Calculated properties

Within PBE0-D3(BJ)//ωB97X-D3(BJ), ion-pair production in the gas phase (e + Y(SH)3 → Y(SH)2⁺ + SH⁻ + e) (remark: not checked against measurements) is found to have a thermochemical reaction threshold ΔE(0 K) of 8.01 eV.
Within r2SCAN-D4//ωB97X-D3(BJ), the gas-phase dissociative ionization e⁻ + SnCl(NH2)3 → Sn(NH2)3⁺ + Cl + 2 e⁻ (remark: not checked against measurements; a structure keeps a stray imaginary mode) is found to have a thermochemical reaction threshold ΔE(0 K) of 10.57 eV.